Computed values

* amorphous Ta2O5, one Kr atom, at one cell's lowest site, centred 2.81 Å from the nearest atom of the undisturbed glass, closest contact Kr to O 2.96 Å, at rest: r2SCAN+rVV10 (remark: a learned potential made the glass) highest harmonic vibrational wavenumber of the guest in the rigid glass 120 cm⁻¹, 2nd highest harmonic frequency of the guest (host atoms fixed) 90 cm⁻¹, harmonic wavenumber ν̃ of the 3rd highest guest mode in a rigid glass matrix 50 cm⁻¹
* a-ZrSiO4, one H2 molecule, at one cell's bottleneck, in a ring of 3 Zr, 2 Si and 5 O atoms, centred 1.6 Å from the nearest atom of the undisturbed glass, closest contact H to O 1.98 Å, at the transition state: r2SCAN+rVV10 (remark: a learned potential made the glass; bonds of the glass change) highest harmonic vibrational wavenumber of the guest in the rigid glass 4460 cm⁻¹, 2nd highest harmonic frequency of the guest (host atoms fixed) 880 cm⁻¹, harmonic wavenumber ν̃ of the 3rd highest guest mode in a rigid glass matrix 800 cm⁻¹, harmonic wavenumber ν̃ of the 4th highest guest mode in a rigid glass matrix 610 cm⁻¹, harmonic wavenumber ν̃ of the 5th highest guest mode in a rigid glass matrix 260 cm⁻¹
* amorphous GeS2, one Kr atom, at one cell's bottleneck, centred 1.85 Å from the nearest atom of the undisturbed glass, closest contact Kr to S 3.29 Å, at the transition state: r2SCAN+rVV10 (remark: a learned potential made the glass) highest harmonic vibrational wavenumber of the guest in the rigid glass 100 cm⁻¹, 2nd highest harmonic frequency of the guest (host atoms fixed) 50 cm⁻¹
* a-MgAl2O4, one Ar atom, at one cell's lowest site, centred 2.36 Å from the nearest atom of the undisturbed glass, closest contact Ar to Mg 2.55 Å, at rest: r2SCAN+rVV10 (remark: a learned potential made the glass; bonds of the glass change) highest harmonic vibrational wavenumber of the guest in the rigid glass 220 cm⁻¹, 2nd highest harmonic frequency of the guest (host atoms fixed) 170 cm⁻¹, harmonic wavenumber ν̃ of the 3rd highest guest mode in a rigid glass matrix 120 cm⁻¹
* a-TiSi2O6, one CO molecule, at one cell's lowest site, centred 2.62 Å from the nearest atom of the undisturbed glass, closest contact C to Ti 2.60 Å, at rest: r2SCAN+rVV10 (remark: a learned potential made the glass; bonds of the glass change; counted from a lower form of the glass) highest harmonic vibrational wavenumber of the guest in the rigid glass 2200 cm⁻¹, 2nd highest harmonic frequency of the guest (host atoms fixed) 300 cm⁻¹, harmonic wavenumber ν̃ of the 3rd highest guest mode in a rigid glass matrix 240 cm⁻¹, harmonic wavenumber ν̃ of the 4th highest guest mode in a rigid glass matrix 130 cm⁻¹, harmonic wavenumber ν̃ of the 5th highest guest mode in a rigid glass matrix 100 cm⁻¹, harmonic wavenumber ν̃ of the 6th highest guest mode in a rigid glass matrix 80 cm⁻¹
* amorphous SnO2, one Ne atom, at one cell's lowest site, centred 1.88 Å from the nearest atom of the undisturbed glass, closest contact Ne to O 2.38 Å, at rest: r2SCAN+rVV10 (remark: a learned potential made the glass) highest harmonic vibrational wavenumber of the guest in the rigid glass 290 cm⁻¹, 2nd highest harmonic frequency of the guest (host atoms fixed) 190 cm⁻¹, harmonic wavenumber ν̃ of the 3rd highest guest mode in a rigid glass matrix 130 cm⁻¹
* amorphous La2Si2O7, one Kr atom, at one cell's bottleneck, in a ring of 5 La and 5 O atoms, centred 1.63 Å from the nearest atom of the undisturbed glass, closest contact Kr to O 2.67 Å, at the transition state: r2SCAN+rVV10 (remark: a learned potential made the glass; bonds of the glass change; a lower path may be missing; the top is approximate, as no saddle converged) highest harmonic vibrational wavenumber of the guest in the rigid glass 190 cm⁻¹, 2nd highest harmonic frequency of the guest (host atoms fixed) 140 cm⁻¹
* a-GeO2, one H2O molecule, at one cell's lowest site, centred 2.5 Å from the nearest atom of the undisturbed glass, closest contact H to O 2.04 Å, at rest: r2SCAN+rVV10 (remark: a learned potential made the glass) highest harmonic vibrational wavenumber of the guest in the rigid glass 3540 cm⁻¹, 2nd highest harmonic frequency of the guest (host atoms fixed) 3460 cm⁻¹, harmonic wavenumber ν̃ of the 3rd highest guest mode in a rigid glass matrix 1590 cm⁻¹, harmonic wavenumber ν̃ of the 4th highest guest mode in a rigid glass matrix 820 cm⁻¹, harmonic wavenumber ν̃ of the 5th highest guest mode in a rigid glass matrix 640 cm⁻¹, harmonic wavenumber ν̃ of the 6th highest guest mode in a rigid glass matrix 440 cm⁻¹
* a-Hf2Si2O5N2, one Ar atom, at one cell's bottleneck, centred 1.04 Å from the nearest atom of the undisturbed glass, closest contact Ar to O 2.51 Å, at the transition state: r2SCAN+rVV10 (remark: a learned potential made the glass; bonds of the glass change; what the saddle joins is unconfirmed; the top is approximate, as no saddle converged) highest harmonic vibrational wavenumber of the guest in the rigid glass 310 cm⁻¹, 2nd highest harmonic frequency of the guest (host atoms fixed) 260 cm⁻¹
* amorphous HfAl2O5, one Ne atom, at one cell's lowest site, centred 2.37 Å from the nearest atom of the undisturbed glass, closest contact Ne to O 2.45 Å, at rest: r2SCAN+rVV10 (remark: a learned potential made the glass) highest harmonic vibrational wavenumber of the guest in the rigid glass 280 cm⁻¹, 2nd highest harmonic frequency of the guest (host atoms fixed) 210 cm⁻¹, harmonic wavenumber ν̃ of the 3rd highest guest mode in a rigid glass matrix 140 cm⁻¹
* amorphous SiO2 of low density, one NO molecule, at one cell's bottleneck, centred 3.23 Å from the nearest atom of the undisturbed glass, closest contact N to O 3.22 Å, at the transition state: r2SCAN+rVV10 (remark: the glass is a bond-switching model; the search can miss sites where the gas takes an electron or reacts; the top is approximate, as no saddle converged) highest harmonic vibrational wavenumber of the guest in the rigid glass 1990 cm⁻¹, 2nd highest harmonic frequency of the guest (host atoms fixed) 80 cm⁻¹, harmonic wavenumber ν̃ of the 3rd highest guest mode in a rigid glass matrix 50 cm⁻¹, harmonic wavenumber ν̃ of the 4th highest guest mode in a rigid glass matrix 40 cm⁻¹
* amorphous GeSe2, one H2O molecule, at one cell's bottleneck, centred 2.38 Å from the nearest atom of the undisturbed glass, closest contact H to Se 2.55 Å, at the transition state: r2SCAN+rVV10 (remark: a learned potential made the glass) harmonic wavenumber ν̃ of the 7th highest guest mode in a rigid glass matrix 170 cm⁻¹, harmonic wavenumber ν̃ of the 8th highest guest mode in a rigid glass matrix 130 cm⁻¹
* borosilicate glass with an atomic ratio B:Si = 4:15 (modeled as Si30B8O72), one HF molecule, at one cell's bottleneck, in a ring of 8 Si, 2 B and 10 O atoms, centred 2.1 Å from the nearest atom of the undisturbed glass, closest contact H to O 1.46 Å, at the transition state: r2SCAN+rVV10 (remark: the glass is a bond-switching model) highest harmonic vibrational wavenumber of the guest in the rigid glass 3400 cm⁻¹, 2nd highest harmonic frequency of the guest (host atoms fixed) 850 cm⁻¹, harmonic wavenumber ν̃ of the 3rd highest guest mode in a rigid glass matrix 670 cm⁻¹, harmonic wavenumber ν̃ of the 4th highest guest mode in a rigid glass matrix 360 cm⁻¹, harmonic wavenumber ν̃ of the 5th highest guest mode in a rigid glass matrix 160 cm⁻¹
* a-Y2Si2O7, one triplet O2 molecule, at one cell's lowest site, centred 2.4 Å from the nearest atom of the undisturbed glass, closest contact O to Y 2.65 Å, at rest: r2SCAN+rVV10 (remark: a learned potential made the glass; the search can miss sites where the gas takes an electron or reacts) highest harmonic vibrational wavenumber of the guest in the rigid glass 1590 cm⁻¹, 2nd highest harmonic frequency of the guest (host atoms fixed) 210 cm⁻¹, harmonic wavenumber ν̃ of the 3rd highest guest mode in a rigid glass matrix 190 cm⁻¹, harmonic wavenumber ν̃ of the 4th highest guest mode in a rigid glass matrix 180 cm⁻¹, harmonic wavenumber ν̃ of the 5th highest guest mode in a rigid glass matrix 150 cm⁻¹, harmonic wavenumber ν̃ of the 6th highest guest mode in a rigid glass matrix 100 cm⁻¹
* a-As2Se3, one triplet O2 molecule, at one cell's lowest site, centred 3.28 Å from the nearest atom of the undisturbed glass, closest contact O to Se 3.31 Å, at rest: r2SCAN+rVV10 (remark: a learned potential made the glass; the search can miss sites where the gas takes an electron or reacts) highest harmonic vibrational wavenumber of the guest in the rigid glass 1600 cm⁻¹, 2nd highest harmonic frequency of the guest (host atoms fixed) 100 cm⁻¹, harmonic wavenumber ν̃ of the 3rd highest guest mode in a rigid glass matrix 90 cm⁻¹, harmonic wavenumber ν̃ of the 4th highest guest mode in a rigid glass matrix 60 cm⁻¹, harmonic wavenumber ν̃ of the 5th highest guest mode in a rigid glass matrix 50 cm⁻¹, harmonic wavenumber ν̃ of the 6th highest guest mode in a rigid glass matrix 30 cm⁻¹
* amorphous SiBCN with 8% H (modelled as Si28B24N54C8H10), one Xe atom, at one cell's lowest site, centred 3.05 Å from the nearest atom of the undisturbed glass, closest contact Xe to N 3.22 Å, at rest: r2SCAN+rVV10 (remark: the glass is a bond-switching model; bonds of the glass change; counted from a lower form of the glass) highest harmonic vibrational wavenumber of the guest in the rigid glass 90 cm⁻¹, 2nd highest harmonic frequency of the guest (host atoms fixed) 70 cm⁻¹, harmonic wavenumber ν̃ of the 3rd highest guest mode in a rigid glass matrix 50 cm⁻¹
* amorphous organosilicate dielectric (SiCOH) containing one -CH3 group per silicon atom (simulated as Si22C22O33H66), one Cl2 molecule, at one cell's lowest site, centred 2.24 Å from the nearest atom of the undisturbed glass, closest contact Cl to O 2.68 Å, at rest: r2SCAN+rVV10 (remark: the glass is a bond-switching model; for the intact gas, which may also react with the glass) highest harmonic vibrational wavenumber of the guest in the rigid glass 510 cm⁻¹, 2nd highest harmonic frequency of the guest (host atoms fixed) 140 cm⁻¹, harmonic wavenumber ν̃ of the 3rd highest guest mode in a rigid glass matrix 110 cm⁻¹, harmonic wavenumber ν̃ of the 4th highest guest mode in a rigid glass matrix 90 cm⁻¹, harmonic wavenumber ν̃ of the 5th highest guest mode in a rigid glass matrix 70 cm⁻¹, harmonic wavenumber ν̃ of the 6th highest guest mode in a rigid glass matrix 60 cm⁻¹
* a-Sc2O3, one He atom, at one cell's bottleneck, in a ring of 3 Sc and 3 O atoms, centred 1.82 Å from the nearest atom of the undisturbed glass, closest contact He to O 2.01 Å, at the transition state: r2SCAN+rVV10 (remark: a learned potential made the glass) highest harmonic vibrational wavenumber of the guest in the rigid glass 770 cm⁻¹, 2nd highest harmonic frequency of the guest (host atoms fixed) 650 cm⁻¹
* amorphous SiO2 with one OH group to six Si (modelled as Si36O75H6), one NH3 molecule, at one cell's bottleneck, in a ring of 11 Si and 11 O atoms, centred 2.21 Å from the nearest atom of the undisturbed glass, closest contact H to O 2.02 Å, at the transition state: r2SCAN+rVV10 (remark: the glass is a bond-switching model; a lower path may be missing) harmonic wavenumber ν̃ of the 7th highest guest mode in a rigid glass matrix 470 cm⁻¹, harmonic wavenumber ν̃ of the 8th highest guest mode in a rigid glass matrix 460 cm⁻¹, harmonic wavenumber ν̃ of the 9th highest guest mode in a rigid glass matrix 320 cm⁻¹, harmonic wavenumber ν̃ of the 10th highest guest mode in a rigid glass matrix 260 cm⁻¹, harmonic wavenumber ν̃ of the 11th highest guest mode in a rigid glass matrix 200 cm⁻¹
* a-Ta3N5, one Ar atom, at one cell's bottleneck, in a ring of 5 Ta and 5 N atoms, centred 1.78 Å from the nearest atom of the undisturbed glass, closest contact Ar to N 2.44 Å, at the transition state: r2SCAN+rVV10 (remark: a learned potential made the glass; bonds of the glass change; a lower path may be missing) highest harmonic vibrational wavenumber of the guest in the rigid glass 350 cm⁻¹, 2nd highest harmonic frequency of the guest (host atoms fixed) 230 cm⁻¹
* a-InGaZnO4, one N2 molecule, at one cell's bottleneck, in a ring of 4 In, 2 Zn and 6 O atoms, centred 1.84 Å from the nearest atom of the undisturbed glass, closest contact N to Zn 2.06 Å, at the transition state: r2SCAN+rVV10 (remark: a learned potential made the glass; bonds of the glass change; a lower path may be missing) highest harmonic vibrational wavenumber of the guest in the rigid glass 2390 cm⁻¹, 2nd highest harmonic frequency of the guest (host atoms fixed) 380 cm⁻¹, harmonic wavenumber ν̃ of the 3rd highest guest mode in a rigid glass matrix 350 cm⁻¹, harmonic wavenumber ν̃ of the 4th highest guest mode in a rigid glass matrix 270 cm⁻¹, harmonic wavenumber ν̃ of the 5th highest guest mode in a rigid glass matrix 200 cm⁻¹